formula & space group & method & ideal PCE at 0.5 μm absorber thickness (direct transitions only) [%] \\
\hline
AgCu2F8Si & P-1 & r²SCAN shifted to the HSE06 gap & 7.7 \\